First-principles data

[HSE] C atom in an interstitial position near the boundary between nitrided SiO2 and 4H-SiC polar faces, 5.6 Å into the amorphous SiO2 from interface 2, the C face, (000-1), of 4H-SiC against nitrided SiO2, bonded to 2 O + 1 Si at charge +2, bonded to 1 O + 2 Si at charge -2 (remark: one site in one model; includes a wider rearrangement of the stack; its rebonding leaves an atom further out short of a bond; involves a charge that breaks a bond of the interface's own; the defect moves or rebonds away from this site; not converged with the cell's size; this method missed its lab check; includes rebonding): fixed-geometry -2 → -1 level above the valence-band edge of 4H-SiC = 1.24 eV, energy gained by relaxing the defect in charge state -1 from the geometry of charge state -2 = 1.62 eV, mass-weighted displacement ΔQ between charge states -1 and -2 = 19.7 amu^½ Å